Simulation summary

According to r²SCAN shifted to the HSE06 gap, NaCoHfS3 (#11) has a real part of the refractive index for E ∥ b at 589 nm of 2.20, a n at 589 nm along the indicatrix axis 25° from the crystallographic c axis of 2.47 and a n (λ = 589 nm, E at 43° to a) of 2.81.